Within optB88-vdW, Al2AuCu9 in P-3m1 (remark: doubtful: it includes the strain energy of another functional's geometry) is found to have an alloy formation enthalpy from the Pm-3m parent compounds AuCu3 and AlCu3 of 12.38 meV per atom.